Simulation summary

Formula; Symmetry; System; Theory; Remark; Highest-frequency Γ mode without LO–TO splitting [cm⁻¹]
ordered Mg0.25Zn0.75Se0.5Te0.5; P3m1, trigonal; at 6 GPa; PET-OMat-S+D3(BJ) (machine-learned potential); without LO-TO splitting; 367